1. amorphous HfO2 with 6.7 F per nm², surface Hf atom (bonded to 4 O and 2 F; 3.4 Å below the surface's top heavy atom): PBEsol ΔSCF on r2SCAN+rVV10 geometries (remark: its lab check passed, but had no case like this; one small patch, and a learned potential made the glass; the surface is metastable, as it has a lower form; its calibration, in a metal, may not carry over; less sure for a transition metal in a compound) hafnium 4f7/2 ionisation energy referred to the vacuum level and calibrated against one measured line 22.39 eV